First-principles data

crystal & theory & height of Si relative to the top atomic plane of the clean surface [Å] & Si off-centering distance [Å] & shortest Si–Ru distance [Å] & partial charge on Si from Bader analysis [e] & maximum host-atom displacement [Å] \\
\hline
Ru(10-11) with one Ru atom 4.4 Å below the surface replaced by Si & rev-vdW-DF2 & -4.39 & 0.02 & 2.64 & 0.39 & 0.03 \\